- the transition state of the gas-phase protolysis SiF2(NH2)2 + NH3 → SiF(NH2)3 + HF, singlet path: ωB97X-D3(BJ) H-F distance (forming bond) 1.21 Å, H-F Mayer bond order (forming bond) 0.42
- ZrF$_4$·HN(CH$_3$)$_2$ adduct preceding gas-phase protolysis to Zr(N(CH$_3$)$_2$)F$_3$ and HF, multiplicity: singlet: ωB97X-D3(BJ) H-F distance (bond that the reaction forms) 2.86 Å, H-F Mayer bond order (bond that the reaction forms) 0.00
- reactant-side complex (gas-phase protolysis, TaF$_5$ + CH$_3$SH → Ta(CH$_3$S)F$_4$ + HF), multiplicity: singlet: ωB97X-D3(BJ) H-F distance (bond that the reaction forms) 2.75 Å, H-F Mayer bond order (bond that the reaction forms) 0.00
- gas-phase protolysis transition state [TaF$_5$···CH$_3$C(O)OH]‡ leading to Ta(CH$_3$C(O)O)F$_4$ + HF, singlet pathway: ωB97X-D3(BJ) H-F distance (forming bond) 0.98 Å, H-F Mayer bond order (forming bond) 0.82
- saddle point for the gas-phase W(CH$_3$O)F$_5$ + CH$_3$OH → W(CH$_3$O)$_2$F$_4$ + HF protonolysis reaction, singlet pathway: ωB97X-D3(BJ) H-F distance (forming bond) 1.05 Å, H-F Mayer bond order (forming bond) 0.65
- product complex for the gas-phase protonolysis reaction SiF(OCH$_3$)$_3$ + CH$_3$OH → Si(OCH$_3$)$_4$ + HF, multiplicity: singlet: ωB97X-D3(BJ) H-F distance (bond that the reaction forms) 0.96 Å, H-F Mayer bond order (bond that the reaction forms) 0.91
- the reactant complex of the gas-phase silylation RuF5 + SiH2Cl2 → Ru(SiHCl2)F4 + HF, quartet: ωB97X-D3(BJ) H-F distance (bond that the reaction forms) 2.61 Å, H-F Mayer bond order (bond that the reaction forms) 0.00
- saddle point for the gas-phase GaFI$_2$ + HI → GaI$_3$ + HF protonolysis reaction, singlet pathway: ωB97X-D3(BJ) H-F distance (forming bond) 1.44 Å, H-F Mayer bond order (forming bond) 0.19